Calculated properties

freestanding (011)-oriented HfO₂ thin film 8 cation layers thick, cut from the ferroelectric orthorhombic Pca2_1 phase, c as the polar axis, biaxial strain of +3%, no adsorbates, positive and negative faces defined by the unrelaxed slab's polarization | r2SCAN+rVV10 (remark: not checked against measurements; the film left that phase as it relaxed, and what it became depends on the search) | bond length averaged over cation layer 7 counting inward from the face toward which the polarization points: 2.129 Å | bond length averaged over cation layer 8 counting inward from the face toward which the polarization points: 2.113 Å
a free-standing (101) film of 7 cation layers cut from polar orthorhombic (Pca21) Hf0.5Zr0.5O2, polar axis c, Hf and Zr in alternate planes, bare | r2SCAN+rVV10 (remark: not checked against measurements) | bond length averaged over cation layer 7 counting inward from the face toward which the polarization points: 2.060 Å
isolated slab with 7 metal-atom layers built from bulk P21/c ZrO₂ in the (100) orientation, clean surface | r2SCAN+rVV10 (remark: not checked against measurements) | average bond distance in metal layer 7 counting from the face with the higher vacuum energy: 2.055 Å